DFT results

Q: What does LDA give for F on the O site (F(O)) (site 2 of 3) in MgSiO3 (space group C2/m) (1 in every 18 substituted)?
A: The lattice parameter a is 12.36 Å, the b-axis length is 2.949 Å, the unit cell dimension c is 5.524 Å, the mean dopant–nearest-neighbour distance is 1.877 Å and the atomic volume change ΔΩ/Ω0 is 1.798 %.